DFT results

Crystal; Symmetry; Case; Method; Result
Co1 Ge1 Ni1 Si1; Pm; biaxial ε∥ = -0.5%, (001) plane; r2SCAN meta-GGA; atomic volume 12.3 Å^3/atom
D022 TaAl3; I4/mmm; -; DFT (PBEsol); "average DOS within approximately ±0.2 eV of the Fermi level 0.169 states/eV per atom; average electron speed at the Fermi level 3.278 10⁵ m/s; Hill-averaged shear modulus GH 109.4 GPa; E_VRH 260.0 GPa; C11 259.4 GPa; C12 103.3 GPa"
C8H7SbSe2; P21; -; HSE06+D3; calculated energy band gap 1.17 eV
ordered CdS0.75Se0.25; Pm; sheared by +3% between the [100] and [001] axes; HSE06 hybrid DFT; "average distance from each atom to its closest neighbor 2.562 Å; shortest Se nearest-neighbour distance 2.633 Å; distance from Se to its farthest first-shell neighbor 2.660 Å"